First-principles data

* (213̄0)-oriented alpha-zirconium surface [#194]: r²SCAN surface energy 1.81 J/m² [observed: Zr (α (hcp), P63/mmc): mean surface energy 1.9 J/m²]
* (101)-oriented Hf₄NiGe₄ surface [#62], spin polarisation off: PBEsol surface energy 1.72 J/m²
* Lu2In [P63/mmc], (11-24) surface: r²SCAN+rVV10 surface energy 1.33 J/m²
* (111)-oriented ferroelectric strontium bismuth niobium oxide surface: r²SCAN surface energy 0.88 J/m²
* CsAgZrTe3 [P21/m], (11-1) surface: r²SCAN+rVV10 surface energy 0.40 J/m²
* (100)-oriented Al₂TeS₂ surface [#109]: r²SCAN+rVV10 surface energy 0.72 J/m²
* ScO (scandium(II) oxide) [#59], (021) slab: r²SCAN surface energy 1.33 J/m²
* (111)-oriented TiNi₂₇Si₂₆ surface [#221], spin polarisation off: r²SCAN (remark: perhaps lowered by a distortion) surface energy 0.76 J/m²
* (301)-oriented Sc₂MgGe₂ surface [#127]: r²SCAN surface energy 1.37 J/m²
* (101̄7)-oriented Fe₄CoAl₂ surface [#166]: r²SCAN surface energy 2.24 J/m²
* LuAlO3 [Pnma], (121) surface: r²SCAN+rVV10 surface energy 1.99 J/m²
* (001)-oriented Zr₂SiAs₃ surface [#115]: r²SCAN surface energy 0.80 J/m²
* (202̄1)-oriented D024 TiPd₃ surface [#194]: r²SCAN surface energy 1.99 J/m²
* TiCoGe [P-62m], (11-21) surface: r²SCAN surface energy 1.83 J/m²
* (11̄1)-oriented Sr₈Ta₁₅SbO₄₈ surface [#1]: r²SCAN surface energy 1.30 J/m²
* (110)-oriented BiRhTe surface [#198]: r²SCAN+rVV10 surface energy 1.24 J/m²
* V2WOs [Fm-3m], (111) surface: r²SCAN surface energy 3.67 J/m²
* (110)-oriented ordered ZnTe₀.₅S₀.₅ surface [#33]: r²SCAN+rVV10 surface energy 0.47 J/m²
* (211)-oriented HfMnFe₄ surface [#216]: r²SCAN surface energy 2.40 J/m²
* (116)-oriented chalcopyrite BeGeP₂ surface: r²SCAN+rVV10 surface energy 1.38 J/m²
* (103)-oriented Pd₄Cu₃Ge surface [#139]: r²SCAN surface energy 1.61 J/m²
* (001)-oriented Cu₃Ag₄ surface [#139]: r²SCAN surface energy 1.00 J/m²
* Hf2Mn3Ge [P63/mmc], (10-10) surface: r²SCAN surface energy 1.89 J/m²
* (100)-oriented Mg₂₄Ni₇PdO₃₂ surface [#221]: r²SCAN+U surface energy 1.05 J/m²